Calculated properties

r²SCAN on r²SCAN+rVV10 geometries predicts that a free-standing (100) film of 6 cation layers cut from β (C2/m) Ga2O3 (indexed on a 12.2 × 3.0 × 5.8 Å cell, 2×1 cell, bare, doped with 2 Mg for Ga and 1 O vacancy per 35 Å² cell, dopants in the outermost cation layer) (remark: the same calculation in r2SCAN+rVV10 missed its lab check) has a Mg segregation energy relative to the central layer of the film, negative for favorable segregation of -0.302 eV per Mg.